Calculated properties

O6Se2Te (R3) by r²SCAN+rVV10 -> n(Te 5s) per atom summed over filled states 1.7, normalized first moment of the occupied Te 5s projected density of states about the VBM -9.64 eV, n(Te 5p) per atom summed over filled states 1.6, normalized first moment of the occupied Te 5p projected density of states about the VBM -6.55 eV, n(Se 4p) per atom summed over filled states 2.1, normalized first moment of the occupied Se 4p projected density of states about the VBM -6.23 eV
NpVF6 (Fm-3m) by r²SCAN+U -> magnetization M 0.75 μB per atom
BrCoTe (R3m) by r²SCAN+rVV10 -> density-of-states mass of conduction electrons 2.8 m0, effective density of states in the conduction band at 300 K 1.2e+20 cm⁻³, gap to the next-higher conduction band 0.71 eV, hole eff. mass 3.1 m0, hole DOS mass mdh 13 m0, NV (300 K) 1.2e+21 cm⁻³
Ag4MgSc5 (P4/mmm) by DFT-r2SCAN -> spectral width of the indefinite-permittivity range 0.00 eV, average interband ε₂ between 800 and 2500 nm 18
Ga2HfMn (P4/mmm) by DFT-r2SCAN -> CIE L* 77, color coordinate a* 0.00, CIELAB b* 2, CIELAB chroma 2
B2H2In2Na2O18P4 (P2_1/c) by r²SCAN shifted to the HSE06 gap -> direct absorption onset at α = 1 μm⁻¹ 6.87 eV, computed absorption onset relative to the band gap 0.57 eV, direct absorption onset at α = 10 μm⁻¹ 7.58 eV, α at 589 nm (direct transitions only) 0.00 per μm, maximum theoretical PV efficiency for a 0.5-micrometer-thick absorber (direct absorption only) 0.0 %
Ba2La4N2Sb3 (I4/mmm) by r²SCAN+rVV10 -> density of states at the Fermi energy including spin-orbit interaction 0.28 per eV per atom
ScY5 (Cm) by DFT-r2SCAN -> saturation magnetization 0.25 T, spin polarisation at the Fermi level -4 %